First-principles data

- SrAu2O4 [I41/a]: r2SCAN+D3(BJ) formation energy from the elements -1.27 eV atom⁻¹
- Y3Ni2Au [P4/mmm]: MACE-MPA-0 (machine-learned potential) formation energy from the elements -0.52 eV atom⁻¹
- Sr2Ag8ZnHg [P-6m2]: rMS-RPBEl formation energy from the elements -0.21 eV atom⁻¹
- NbTa2VC4 [Pmmm, No. 47]: LDA (remark: doubtful: it includes the strain energy of another functional's geometry) formation energy from the elements -0.61 eV atom⁻¹
- cobalt monosilicide [Immm, No. 71]: HSE06 formation energy from the elements -0.22 eV atom⁻¹ [observed: CoSi (P213): formation enthalpy = -100 kJ/mol (298 K)]
- AlYSc2N4 [P4mm, No. 99]: LDA formation energy from the elements -1.89 eV atom⁻¹
- silicon disulfide [P2_1/c, No. 14]: SCAN+rVV10 formation energy from the elements -0.82 eV atom⁻¹ [observed: SiS2 (Ibam): formation enthalpy = -250.6 kJ/mol (298 K)]
- Rh6MgSi4 [P-6m2, No. 187]: BLYP formation energy from the elements -0.67 eV atom⁻¹
- Ga4AlP4As [Imm2]: r2SCAN formation energy from the elements -0.55 eV atom⁻¹
- Si2STeSe2 [Cm, No. 8]: optPBE-vdW formation energy from the elements -0.37 eV atom⁻¹
- RuFeRb2O6 [R3m, No. 160]: HSE06 formation energy from the elements -1.11 eV atom⁻¹
- B19 IrMo [Pmma, No. 51]: RPA@r2SCAN (remark: doubtful: it includes the strain energy of another functional's geometry) formation energy from the elements -0.37 eV atom⁻¹
- Cu2TeI2Br4 [P-1, No. 2]: HSE06+D3(BJ) formation energy from the elements -0.51 eV atom⁻¹
- Ce3Ni2O6 [I4/mmm]: PBEsol formation energy from the elements -2.57 eV atom⁻¹
- fluorite-type germanium dioxide: RPA@r2SCAN formation energy from the elements -1.10 eV atom⁻¹ [observed: GeO2 (phase not stated): formation enthalpy = -535 kJ/mol]
- In4AsBi3 [R3m, No. 160]: HSE06 formation energy from the elements -0.10 eV atom⁻¹